Simulation summary

When the 119Sn Mössbauer spectrum of CrZrSnO6 (space group P42nm) is calculated with r²SCAN, the chemical isomer shift of tin relative to SnO2 or CaSnO3 is 0.12 mm/s, the Sn quadrupole splitting is -0.47 mm/s, the main component V_zz of the EFG tensor at Sn is 5.69 ×10²¹ V/m² and the η of the EFG at Sn is 0.08.
We ran r²SCAN on Mg2SbSe (space group R-3m) and found that its reflectance at a wavelength of 450 nm is 23 %, its reflectance at a wavelength of 550 nm is 43 %, its reflectance at a wavelength of 633 nm is 50 % and its reflectance at a wavelength of 650 nm is 50 %.
When epsilon-FeO2H is calculated with r2SCAN+U shifted to the HSE06 gap, the lowest photon energy with direct absorption coefficient α_dir ≥ 1 μm⁻¹ is 3.54 eV, the computed absorption onset relative to the band gap is 0.31 eV, the lowest photon energy with direct absorption coefficient α_dir ≥ 10 μm⁻¹ is 3.82 eV, the α at 589 nm (direct transitions only) is 0.00 per μm and the η_max of an ideal 0.5 μm thick solar cell (direct transitions only) is 1.2 %.
When CuNi3Sr2P4 (space group P-4m2) is calculated with r²SCAN, the NN Ni–P separation is 2.29 angstrom, the NN Cu–P separation is 2.39 angstrom and the NN Sr–P separation is 3.10 angstrom.
We ran r2SCAN+rVV10 on La2SbS (space group P-3m1) and found that its absorption cross section per unit volume of a small sphere in water from 400 to 700 nm is 15 μm²/μm³ and its absorption cross section per unit volume of a small sphere in water from 700 to 1350 nm is 14 μm²/μm³.
When IrNaK2F6 (space group Fm-3m) is calculated with r²SCAN, the average K Bader charge is 0.91 e, the average Na Bader charge is 0.90 e, the average Ir Bader charge is 1.70 e and the average F Bader charge is -0.74 e.
When ordered Rb0.5Na0.5N2 (space group I4_1/amd) is calculated with r²SCAN, the interband imaginary permittivity ε″ at 0.5 eV is 19, the interband imaginary permittivity ε″ at 0.75 eV is 12, the interband imaginary permittivity ε″ at 1 eV is 4.6, the interband imaginary permittivity ε″ at 1.25 eV is 1.7, the interband imaginary permittivity ε″ at 1.5 eV is 0.26 and the interband imaginary permittivity ε″ at 2 eV is 0.05.
We ran r²SCAN on Sn2Mn3CuS8 (space group R3m) and found that its 3d orbital population per Cu atom (occupied states) is 9.7, its occupied Cu 3d band center relative to the Fermi level is -2.15 eV, its 3d orbital population per Mn atom (occupied states) is 5.3, its occupied Mn 3d band center relative to the Fermi level is -3.24 eV, its 5s orbital population per Sn atom (occupied states) is 1.2 and its occupied Sn 5s band center relative to the Fermi level is -9.03 eV.
When Sr2BiRhO6 (space group C2/m) is calculated with r²SCAN, the slope of E_g versus pressure is 17.5 meV/GPa, the computed ∂E_g/∂(ln V) is -2.41 eV, the computed volume deformation potential of the minimum direct band gap is -2.73 eV and the bulk modulus is 138 GPa.
When NiKCsI4 (space group P2_1/m) is calculated with r2SCAN+U+rVV10, the site-averaged Ni spin moment (incl. induced contributions) is 2 Bohr magnetons.
When Ba3CeV2O9 (space group C2) is calculated with r2SCAN+U, the energy separation to the next valence band of the same spin is 0.00 eV.
When La2Ni15In2 (space group R-3m) is calculated with r²SCAN, the saturation magnetic polarisation J_s is 0.27 T and the spin polarization at the Fermi level is -44 %.